First-principles data

HSE06 predicts that AgCNS [C2/c, monoclinic] (at 8 GPa) has a calculated Eg (direct) of 3.171 eV.